Simulation summary

According to r²SCAN, CaMnGe [No. 129] has an in-plane (ab) hole effective mass of 0.27 m0 and a hole effective mass along c of 8.2 m0. At the r²SCAN level, Ca₃MgAg₄ [No. 123] shows a calcium 3d density of states at the Fermi energy per eV per calcium atom of 0.57 and a silver 4d density of states at the Fermi energy per eV per silver atom of 0.026. According to r2SCAN+U, Rb₃K₃CoF₈ [No. 166] has a nearest-neighbour Co–F distance of 2.09 Å, a nearest-neighbour K–F distance of 2.61 Å and a nearest-neighbour Rb–F distance of 2.74 Å. At the r2SCAN shifted to the HSE06 gap level, Li₂CaNpSe₄ [No. 10] shows a RI at 589 nm (vibration direction 50° from a) of 2.61, a refractive index at 589 nm for light polarized along b of 2.80 and a principal refractive index at 589 nm (axis inclined 31° to c) of 2.83. According to r²SCAN, Hf₄C₂BiS [No. 187] has a volume of 16.5 Å3/atom. At the r2SCAN+rVV10 level, RbBBr₃ [No. 58] shows an E(VB) − E(VB−1) of 0.00 eV. According to r²SCAN, FeCo₁₄Ge [No. 123] has an iron 3d density of states at the Fermi energy per eV per iron atom of 0.63, a cobalt 3d density of states at the Fermi energy per eV per cobalt atom of 0.61, a germanium 4s density of states at the Fermi energy per eV per germanium atom of 0.057 and a germanium 4p density of states at the Fermi energy per eV per germanium atom of 0.24. At the r²SCAN level, CaY₂Se₃ [No. 71] shows an ε2^inter(0.5 eV) of 12, an ε2^inter(0.75 eV) of 23, an ε2^inter(1 eV) of 6.2, an ε2^inter(1.25 eV) of 2.7, an ε2^inter(1.5 eV) of 1.7 and an ε2^inter(2 eV) of 1.2. According to r²SCAN, Ba₂MgAlSi₂ [No. 72] has an ωp of 2.25 eV, a r.m.s. Fermi speed of 2.94 ×10⁵ m/s, a bulk resistivity × electron mean free path of 33.5 ×10⁻¹⁶ Ω m², a smallest intraband plasma frequency of 1.82 eV, a Drude plasma energy (maximum over directions) of 2.44 eV and a ρλ along the most favorable axis of 28.3 ×10⁻¹⁶ Ω m². According to r²SCAN, Sr2Pd6InSi [C2/m] has a nearest-neighbour Pd–Si distance of 2.35 Å, a nearest-neighbour Pd–In distance of 2.68 Å and a nearest-neighbour Sr–Pd distance of 3.17 Å. At the r²SCAN level, Cu₁₂ZnGa₃ [No. 123] shows an elastic tensor component C11 of 174 GPa, an elastic tensor component C12 of 130 GPa, an elastic tensor component C13 of 141 GPa, an elastic tensor component C33 of 169 GPa, an elastic tensor component C44 of 84.8 GPa and an elastic tensor component C66 of 79.9 GPa. At the r²SCAN level, Sr₂RhIrIn₄ [No. 38] shows a density of states at the Fermi energy of 0.49 per eV per atom. At the r²SCAN level, BaSrGe [No. 129] shows an energy above the hull (EAH) of 35 meV/atom, a cohesive energy of the solid of 3.20 eV per atom and a density of 4.37 g cm⁻³. At the r2SCAN+rVV10 level, K₃PS₃ [No. 198] shows an energy above the hull (EAH) of 15 meV/atom, a cohesive energy of the solid of 3.36 eV per atom and a density of 2.06 g cm⁻³. At the r²SCAN level, Sc3AsP2 [P-3m1] shows an ε2^inter(3 eV) of 12 and an ε2^inter(5 eV) of 10. At the r²SCAN level, La2Pd2Ga [Immm] shows a Bader partial charge averaged over La sites of 1.35 e, a Bader partial charge averaged over Pd sites of -1.06 e and a Bader partial charge averaged over Ga sites of -0.58 e.